Simulation summary

GGA-PBEsol predicts that CoRh2Pd (I-4m2) has a magnetization M of 0.61 μB/atom. MACE-MPA-0 (machine-learned potential) predicts that RhPtAl2 (Pmmm) has a bulk modulus of 198 GPa.